Computed values

| formula | symmetry | system | method | remark | lower of the electron and hole barriers from InP (HSE06, most stable facet) [eV] |
|---|---|---|---|---|---|
| Sr4Ca2Pb2Mg3NiW4O24 | P-1 | (1-11) surface, against: InP | band alignment (HSE06, as a correction to r²SCAN) | about 1.3 eV more on a face of like energy | -0.10 |